Simulation summary

AgSi3Y2 [No. 44]; DFT (r2SCAN); worst-axis resistivity scaling figure of merit ρ_0 × λ: 33.6 ×10⁻¹⁶ Ω m²
Rh2Sc3Si3 [No. 63]; DFT (r2SCAN); worst-axis resistivity scaling figure of merit ρ_0 × λ: 41.4 ×10⁻¹⁶ Ω m²
B3C2Y2 [No. 65]; DFT (r2SCAN); worst-axis resistivity scaling figure of merit ρ_0 × λ: 17.5 ×10⁻¹⁶ Ω m²
Al2Pd9Pt [No. 123]; DFT (r2SCAN); worst-axis resistivity scaling figure of merit ρ_0 × λ: 16.7 ×10⁻¹⁶ Ω m²
Ba6Cl3PSe2 [No. 12]; r2SCAN+rVV10; worst-axis resistivity scaling figure of merit ρ_0 × λ: 32.2 ×10⁻¹⁶ Ω m²
B4FeU [No. 55]; DFT (r2SCAN); worst-axis resistivity scaling figure of merit ρ_0 × λ: 29.4 ×10⁻¹⁶ Ω m²; spin polarization P of the electric current: 26 %
Ti6Fe5Zn [Immm]; DFT (r2SCAN); worst-axis resistivity scaling figure of merit ρ_0 × λ: 16.5 ×10⁻¹⁶ Ω m²; spin polarization P of the electric current: 52 %
Al5Ge5V2 [No. 63]; DFT (r2SCAN); worst-axis resistivity scaling figure of merit ρ_0 × λ: 40.2 ×10⁻¹⁶ Ω m²